| Formula | Symmetry | System | Functional | Remark | Result |
|---|---|---|---|---|---|
| RbCu2I3 | Pnma | (100) surface, 13.9 Å film | HSE12s | - | VBM depth below vacuum 5.63 eV |
| CoGe2 | Fm-3m | - | r2SCAN+rVV10 | - | mean density of states in a window of roughly ±0.4 eV centred on EF 0.470 states/eV per atom |
| AgC4N3 | Ima2 | B substituting for C (site 3 of 3), 1 in 32 | r2SCAN+D3(BJ) | - | net μ_spin per cell 1 μ_B; maximum spin magnetic moment on a single atom 0.196 μ_B |
| cubic rubidium cadmium fluoride | Pm-3m | - | r2SCAN+D3(BJ) | - | volume per atom 17.0 Å³/atom |
| MgIrP | Pnma | - | DFT-PBEsol | - | volume per atom 14.7 Å³/atom |
| Nb8ReN9 | R3m | far pair | PET-OMAD-S (machine-learned potential) | doubtful: the cell, or its vacuum, may be too small for this result | binding energy Eb of the defect pair (negative for attraction) 0.092 eV |
| RhHg2 | P4/mmm | neutral Hg-on-Rh antisite, 24-atom cell, Rh-rich | DFT-r2SCAN | - | E_form 1.06 eV |
| Sr4ZnCdGe4O2S12 | P-4 | - | SevenNet-0 (machine-learned potential) | - | transverse elastic wave velocity in the polycrystal 2.186 km/s; Debye temperature from elastic wave velocities 251.3 K |